Computed values

Crystal	Case	Theory	Remark	Result
elementary step *Al(acac)Cl → *AlCl + *acac over Al/Sc-terminated Al3Sc(111)	acac: acetylacetonate	RPBE//rev-vdW-DF2	DFT didn't follow the whole path	activation barrier from the adsorbed reactant 1.23 eV
CH3CHCH2* → CH3CHCH* + H* on Rh(111)	-	rev-vdW-DF2	this method missed its lab check	activation barrier from the adsorbed reactant 0.44 eV; energy of the transition state relative to the gas-phase reactant -0.84 eV
CH2* → CH* + H* on Mo(321)	-	rev-vdW-DF2	this method missed its lab check	activation barrier from the adsorbed reactant 0.33 eV
surface decomposition of SiBr2* to SiBr* + Br* on the Si termination of tetragonal-phase MoSi2(112)	-	optB88-vdW//rev-vdW-DF2	the same calculation in rev-vdW-DF2 missed its lab check	activation barrier from the adsorbed reactant 0.18 eV; energy of the transition state relative to the gas-phase reactant -2.01 eV
elementary step SiO* → O* + Si* on the Al-terminated (110) surface of γ-phase TiAl	-	rev-vdW-DF2	this method missed its lab check; the saddle has no imaginary mode on a rigid slab	activation barrier from the adsorbed reactant 0.05 eV; energy of the transition state relative to the gas-phase reactant -2.97 eV
splitting of SiH2OC(CH3)(CHC(CH3)(O))* on Ru(0001) into co-product adsorbates acetylacetonate (acac*) and SiH2*	acac: acetylacetonate	r²SCAN+rVV10//rev-vdW-DF2	the same calculation in rev-vdW-DF2 missed its lab check	activation barrier from the adsorbed reactant 0.56 eV
reaction cyclo[CCCHCHCH]* → CHCHCHCC* on Al-terminated RuAl(100) precovered with 5.6 Cl per nm²	slab area 1.07 × 10⁻¹⁴ cm² per cell	r²SCAN+rVV10//rev-vdW-DF2	the same calculation in rev-vdW-DF2 missed its lab check on clean surfaces' barriers; the layer rearranges into a higher form than its reference, and a lower one may exist; the search may have missed a lower arrangement of the layer	activation barrier from the adsorbed reactant 1.84 eV
C2H6* → C2H5* + H* on Ni(111)	-	RPBE//rev-vdW-DF2	the reactant is unbound in this method, so this means little	activation barrier from the adsorbed reactant 1.07 eV
the reaction Mo(N(CH3)2)2(NH3)* → Mo(N(CH3)2)(NH3)* + N(CH3)2* on Mo/N-terminated β-Mo2N(001)	-	RPBE//rev-vdW-DF2	-	activation barrier from the adsorbed reactant 1.15 eV
transfer of one N(CH3)2 group from adsorbed Nb(N(CH3)2)3 to the Si-terminated NbSi2(10-12) surface to leave adsorbed Nb(N(CH3)2)2	-	RPBE//rev-vdW-DF2	the surface itself rearranges; the barrier may be too low, as DFT didn't follow the whole path	activation barrier from the adsorbed reactant 1.14 eV
SiBr2Cl2* dissociation into SiBr2Cl* and Cl* on the Si-terminated C49-TiSi2(021) surface (a < c < b)	-	RPBE//rev-vdW-DF2	the reactant is unbound in this method, so this means little	activation barrier from the adsorbed reactant 0.92 eV
COOH* dissociation into CO* and OH* on the Co/Si-terminated CoSi2(110) surface	-	RPBE//rev-vdW-DF2	the saddle is mainly another motion than the bond's breaking	activation barrier from the adsorbed reactant 0.73 eV
surface reaction SiF2* → SiF* + F* on the Ni-terminated δ-Ni2Si(100) surface (axes b < a < c)	-	optB88-vdW//rev-vdW-DF2	the same calculation in rev-vdW-DF2 missed its lab check	activation barrier from the adsorbed reactant 0.93 eV; energy of the transition state relative to the gas-phase reactant -1.25 eV
reaction Ir(MeCp)(cod)* → Ir(cyclo[CCH2CH2CHCHCH2CH2CH])(MeCp)* + H* on Ir(111) precovered with 5.6 NH per nm²	1.61 nm² cell, cod: 1,5-cyclooctadiene	rev-vdW-DF2	this method missed its lab check on clean surfaces' barriers; the layer has a lower arrangement that the search missed; the search may have missed a lower arrangement of the layer	activation barrier from the adsorbed reactant 1.15 eV
bond scission in Ta(HBr)(NH)Br* to give Ta(NH)Br* and HBr* on the N-terminated ε-TaN(10-11) slab	-	r²SCAN+rVV10//rev-vdW-DF2	the same calculation in rev-vdW-DF2 missed its lab check; the saddle is mainly another motion than the bond's breaking; further bonds break past the saddle	activation barrier from the adsorbed reactant 0.52 eV
the reaction C2H5* → CH3* + CH2* on Si/Ti-terminated Ti5Si3(0001)	-	RPBE//rev-vdW-DF2	its magnetic state may differ from rev-vdW-DF2's; the program warned about an electronic state	activation barrier from the adsorbed reactant 1.22 eV